{"formula": "tetragonal FeAgNaF6", "sg": "#102", "xc": "r²SCAN+U", "volume [Å3/atom]": 13}
{"formula": "orthorhombic RhPt2Rb2S4", "sg": "#69", "xc": "r²SCAN+rVV10", "minimum Rh–S interatomic distance [Å]": 2.34, "minimum Pt–S interatomic distance [Å]": 2.35, "minimum Rb–S interatomic distance [Å]": 3.34}
{"formula": "monoclinic NpPaCs2S4", "sg": "#10", "xc": "r²SCAN+rVV10", "absolute value of the spin moment μ_S at the Pa site (SOC included) [μB]": 1.02, "absolute value of the spin moment μ_S at the Np site (SOC included) [μB]": 3.57}
{"formula": "tetragonal Sn2Ni9Nb", "sg": "#123", "xc": "r²SCAN", "orbital-resolved DOS at E_F for Nb 4d (eV⁻¹ per Nb atom)": 0.30, "orbital-resolved DOS at E_F for Ni 3d (eV⁻¹ per Ni atom)": 0.33, "orbital-resolved DOS at E_F for Sn 5s (eV⁻¹ per Sn atom)": 0.004, "orbital-resolved DOS at E_F for Sn 5p (eV⁻¹ per Sn atom)": 0.32}
{"formula": "orthorhombic Zn6AuTi5", "sg": "#71", "xc": "r²SCAN", "saturation magnetic polarisation J_s [T]": 0.062, "spin polarization ratio at the Fermi level [%]": 3}
{"formula": "orthorhombic FeVB", "sg": "#63", "xc": "r²SCAN", "ΔE_f [eV/atom]": -0.6}
{"formula": "Ag3Au", "sg": "I4/mmm", "xc": "r²SCAN", "σ_abs/V for a small spherical nanoparticle in water at λ = 400–700 nm [μm²/μm³]": 48, "σ_abs/V for a small spherical nanoparticle in water at λ = 700–1350 nm [μm²/μm³]": 0.66}
{"formula": "cubic GaZnCuIr", "sg": "#216", "xc": "r²SCAN", "⟨q_Bader⟩(Ir) [e]": -1.21, "⟨q_Bader⟩(Cu) [e]": 0.13, "⟨q_Bader⟩(Zn) [e]": 0.48, "⟨q_Bader⟩(Ga) [e]": 0.60}
{"formula": "tetragonal NiRb3O2", "sg": "#136", "xc": "r²SCAN+rVV10", "valence band effective density of states N_v at 300 K [per cm³]": 6.4e+20, "splitting between the top valence band and the next same-spin band [eV]": 0.00, "separation of the valence-band edges of the two spin channels [eV]": 0.49}
{"formula": "WAlSi", "sg": "Fdd2", "xc": "r²SCAN", "ε′(633 nm)": 20, "imaginary part of the dielectric function at 633 nm": 20}
{"formula": "NaSbBr2F4", "sg": "P42/m", "xc": "r²SCAN", "modulus of the antimony nuclear quadrupole coupling e²Qq/h [MHz]": 127, "highest Sb NQR frequency [MHz]": 38.0, "bromine electric field gradient (V_zz) [×10²¹ V/m²]": 56.3, "EFG asymmetry (Br)": 0.01, "modulus of the bromine nuclear quadrupole coupling e²Qq/h [MHz]": 420, "highest Br NQR frequency [MHz]": 210}
{"formula": "orthorhombic InNi4Si", "sg": "#26", "xc": "r²SCAN", "perceptual lightness L*": 78, "a*": 1, "CIELAB yellow-blue coordinate b*": 8, "C*": 8}
{"formula": "monoclinic InBi3S6", "sg": "#11", "xc": "r²SCAN+rVV10", "in-plane conduction-band effective mass [m_0]": 0.47, "electron density-of-states effective mass [m_0]": 0.51, "effective density of states in the conduction band at 300 K [per cm³]": 9.1e+18, "energy difference between the first and second conduction bands [eV]": 0.20, "hole eff. mass [m_0]": 0.57, "in-plane hole mass [m_0]": 0.67}
{"formula": "monoclinic AuSO4", "sg": "#15", "xc": "r²SCAN", "effective mass of electrons at an angle of 7° to the crystallographic c axis [m_0]": 9.9, "m_e* at 7° from the (100) plane normal [m_0]": 22, "electron effective mass along b [m_0]": 29}
{"formula": "tetragonal RhSbO4", "sg": "#109", "xc": "r²SCAN", "⟨q_Bader⟩(Rh) [e]": 1.49, "⟨q_Bader⟩(Sb) [e]": 3.07, "⟨q_Bader⟩(O) [e]": -1.14}
{"formula": "Cs2Pr2PaSe6", "sg": "C2/m", "xc": "r²SCAN+rVV10", "splitting between the top valence band and the next same-spin band [eV]": 1.77, "separation of the valence-band edges of the two spin channels [eV]": 1.80}
{"formula": "γ-MoCuO4", "sg": "#2", "xc": "r²SCAN", "elastic modulus c24 [GPa]": 23.2, "elastic modulus c25 [GPa]": 3.5, "elastic modulus c26 [GPa]": 1.8, "elastic modulus c34 [GPa]": 61.3, "elastic modulus c35 [GPa]": 12.7, "elastic modulus c36 [GPa]": 9.1}
{"formula": "tetragonal Ga4Ir3NiY2", "sg": "#115", "xc": "r²SCAN", "imaginary part of the interband dielectric function at 0.5 eV": 91, "imaginary part of the interband dielectric function at 0.75 eV": 54, "imaginary part of the interband dielectric function at 1 eV": 33, "imaginary part of the interband dielectric function at 1.25 eV": 23, "imaginary part of the interband dielectric function at 1.5 eV": 22, "imaginary part of the interband dielectric function at 2 eV": 18}
{"formula": "LiErW2O8", "sg": "P2/c", "xc": "r²SCAN", "ΔE_f [eV/atom]": -2.8}
{"formula": "Cs2LiInBr6", "sg": "R-3m", "xc": "r²SCAN+rVV10 shifted to the HSE06 gap", "direct absorption edge (α = 1 μm⁻¹) [eV]": 3.74, "computed onset–gap separation (E_onset − E_gap) [eV]": 0.32, "direct absorption edge (α = 10 μm⁻¹) [eV]": 4.23, "α_direct at λ = 589 nm [per μm]": 0.00, "limiting efficiency of a 0.5-micrometre-thick solar cell based on the direct absorption spectrum [%]": 0.5}
{"formula": "Ca3PdPt", "sg": "P21/c", "xc": "r²SCAN", "D(E_F) [per eV per atom]": 0.37}
{"formula": "orthorhombic CuLa2KS4", "sg": "#63", "xc": "r²SCAN+rVV10", "elastic modulus c44 [GPa]": 20.0, "elastic modulus c55 [GPa]": 26.8, "elastic modulus c66 [GPa]": 34.9}
{"formula": "orthorhombic Hf3Sc", "sg": "#59", "xc": "r²SCAN", "unscreened Drude plasma frequency ħω_p [eV]": 3.25, "lowest bare plasma energy over all polarisations [eV]": 3.11, "lowest volume plasmon energy E_p [eV]": 7.48, "percentage of solar radiation absorbed by an opaque slab [%]": 44, "luminous transmittance T_lum for a 10 nm thin film [%]": 19, "hyperbolic bandwidth [eV]": 0.00}
{"formula": "monoclinic K2RbGeSe3", "sg": "#12", "xc": "r²SCAN + spin-orbit coupling", "SOC-induced valence-band spin splitting [meV]": 0.00, "valence-band spin-splitting constant [eV Å]": 0.00, "SOC-induced conduction-band spin splitting [meV]": 0.00, "conduction band spin splitting parameter α_c [eV Å]": 0.00}
{"formula": "triclinic C12H11N3O3", "sg": "#2", "xc": "r²SCAN+rVV10", "average Bader volume of C [Å³]": 9.5, "average Bader volume of H [Å³]": 6.0, "average Bader volume of O [Å³]": 16.6, "average Bader volume of N [Å³]": 11.1}
{"formula": "triclinic IrCsHBr6", "sg": "#1", "xc": "r²SCAN+rVV10", "splitting between the top valence band and the next same-spin band [eV]": 0.04}
{"formula": "monoclinic Zn3AsP", "sg": "#11", "xc": "r²SCAN", "elastic modulus c11 [GPa]": 56.2, "elastic modulus c12 [GPa]": 40.3, "elastic modulus c13 [GPa]": 30.6, "elastic modulus c22 [GPa]": 133, "elastic modulus c23 [GPa]": 18.1, "elastic modulus c33 [GPa]": 43.0}
{"formula": "Ba8MgIn2", "sg": "Immm", "xc": "r²SCAN", "orbital-resolved DOS at E_F for Ba 5d (eV⁻¹ per Ba atom)": 0.60, "orbital-resolved DOS at E_F for In 5s (eV⁻¹ per In atom)": 0.015, "orbital-resolved DOS at E_F for In 5p (eV⁻¹ per In atom)": 0.40}
{"formula": "rhombohedral SnNi3Ca2", "sg": "#166", "xc": "r²SCAN", "incompressibility [GPa]": 88}
{"formula": "monoclinic C12H8N2O6S", "sg": "#4", "xc": "r²SCAN+rVV10", "⟨q_Bader⟩(C) [e]": 0.02, "⟨q_Bader⟩(H) [e]": 0.12, "⟨q_Bader⟩(O) [e]": -0.77, "⟨q_Bader⟩(N) [e]": 0.40, "⟨q_Bader⟩(S) [e]": 2.66}
{"formula": "monoclinic La4SbSeS2", "sg": "#10", "xc": "r²SCAN+rVV10", "ε′(633 nm)": 2.6, "imaginary part of the dielectric function at 633 nm": 2.9}
{"formula": "monoclinic Au2Ba3As4", "sg": "#12", "xc": "r²SCAN+rVV10", "imaginary part of the interband dielectric function at 3 eV": 12, "imaginary part of the interband dielectric function at 5 eV": 6.4}